DFT results

formula; symmetry; case; functional; remark; workfunction [eV]
IrO4Ru; Cmmm, #65; (010) facet, thickness t = 9.5 Å; DFT (LDA); -; 6.1
C3HfNbW; P3m1, #156; (11-20) facet, thickness t = 9.5 Å; DFT-HSE06; -; 3.7
Al4Ba3; Immm, #71; (010) facet, thickness t = 12.7 Å; DFT-HSE06; -; 2.6
CaGeIr2Ti; I-4m2, #119; (100) facet, thickness t = 6.0 Å; r2SCAN+D3(BJ)+SOC; -; 3.8
Au3Pd8; -; (100) film, ~8 Å thick ({510} of the parent cubic lattice), outermost Pd replaced by Ag; DFT-PBEsol; -; 4.9
AgPt2; P-3m1, #164; (10-11) facet, thickness t = 13.6 Å; optB88-vdW; -; 5.4
GaSc3Zn2; P4/mmm, #123; (110) facet, thickness t = 9.3 Å; DFT-HSE06; -; 4.0
AsClTe; P63mc, #186; sheet, 5-layer; rVV10; doubtful; 7.3
TaMoN; R3m; (11-20) surface, 4.4 Å film; r2SCAN+SOC; -; 3.7
PdSi2Y3Zn3; P-62m, #189; (10-10) facet, thickness t = 11.7 Å; DFT (LDA); -; 3.3
Hf3Se8Ta; -; v_Se⁰ defect (site 4 of 4) in a sheet, supercell size: 36 atoms; DFT-PBEsol; -; 5.0
NScTi; Pnma, #62; (010) facet, thickness t = 9.4 Å; DFT (LDA); -; 3.0
ZrIrAs; P-6m2; (11-20) surface, 10.8 Å film; rMS-RPBEl; -; 3.9
NiSbSn; Pmn21, #31; (110) facet, thickness t = 8.7 Å; mBEEF; -; 4.6
Co5NiGa6; Cmmm; (010) surface, 6.0 Å film; SOGGA; -; 4.9
FePt2Ni; I-4m2; (100) surface, 9.3 Å film; r2SCAN+rVV10; -; 5.0